| Compound | Space group | Functional | Result |
|---|---|---|---|
| CdZnSiTe4 | I-4 | r²SCAN+rVV10 | mass per unit volume 5.34 g/cm3; cohesive energy 2.87 eV atom⁻¹ |
| InNb<sub>2</sub>Ta | P4<sub>2</sub>/mmc | r2SCAN | formation energy from the elements -0.01 eV atom⁻¹ |
| Ga<sub>2</sub>BiTe<sub>2</sub> | R3m | HSE06+D3 | volume per atom 30.0 A^3/atom |
| InZnPS | R3m | r2SCAN | formation energy from the elements -0.61 eV atom⁻¹ |
| ZrRa<sub>2</sub>Si<sub>2</sub>O<sub>8</sub> | C2/m | r2SCAN | a-axis lattice thermal conductivity at room temperature (r2SCAN, phonon BTE) 2.19 W m⁻¹ K⁻¹; κ<sub>L</sub> along b at room temperature (r2SCAN, phonon BTE) 3.44 W m⁻¹ K⁻¹; lattice thermal conductivity along the c axis at room temperature (BTE, r2SCAN) 1.88 W m⁻¹ K⁻¹; Λ at κ<sub>cum</sub>/κ<sub>L</sub> = 0.5 (r2SCAN phonon BTE, 300 K) 44.6 nm; isotopically pure average lattice thermal conductivity at room temperature (r2SCAN, BTE) 2.51 W m⁻¹ K⁻¹; four-phonon contribution to the total scattering rate of heat-carrying phonons at room temperature (BTE, r2SCAN) 12.4 % |
| Si<sub>6</sub>BAs | R3m | r2SCAN | net magnetic moment μ 0.00 μ_B/atom |
| Sn<sub>2</sub>Ra<sub>3</sub>O<sub>5</sub>S<sub>2</sub> | I4/mmm | r²SCAN+rVV10 | B<sub>0</sub> 84 GPa |
| GdB3O6 | C2/c | HSE06 | calculated band gap 7.27 eV |